First-principles data

r2SCAN+rVV10 gives Bi2 Ca1 Y2 in P4/mbm, no. 127 an avg. Bader vol. (Ca) of 16.6 Å^3, an avg. Bader vol. (Y) of 20.5 Å^3 and an avg. Bader vol. (Bi) of 44.2 Å^3.

r2SCAN gives F6 Ga1 In2 Li1 in Fm-3m, no. 225 an avg. Bader vol. (Li) of 3.5 Å^3, an avg. Bader vol. (In) of 22.9 Å^3, an avg. Bader vol. (Ga) of 6.5 Å^3 and an avg. Bader vol. (F) of 13.6 Å^3.

r2SCAN+rVV10 gives FeNb4S8 in C2/m an avg. Bader vol. (Fe) of 10.1 Å^3, an avg. Bader vol. (Nb) of 12.9 Å^3 and an avg. Bader vol. (S) of 21.4 Å^3.

r2SCAN gives Au1 Mn4 N2 Zn1 in Amm2, no. 38 an avg. Bader vol. (Mn) of 10.4 Å^3, an avg. Bader vol. (Au) of 20.2 Å^3, an avg. Bader vol. (Zn) of 16.4 Å^3 and an avg. Bader vol. (N) of 10.3 Å^3.